According to B3LYP-D4/C-PCM with 12 explicit outer waters, [Cu(HO2)(H2O2)(O2)(H2O)] in aqueous solution (square planar, triplet, ligand bound by 2 O and 1 OH, protonated at O ×2 and coordinated O; ligand, in any protonation state: peroxide) (remark: a ligand is largely a radical, so the oxidation state is only formal; a species may have a lower form; a species often fell apart among outer waters) has a mean Cu–O_ligand bond distance of 1.978 Å, a mean bond length from Cu to the ligand's OH of 2.177 Å, an average Cu–OH₂ bond length of 1.984 Å, a number of hydrogen bonds donated to outer-sphere water molecules of 4 and a number of H-bonds accepted from outer-shell waters of 5.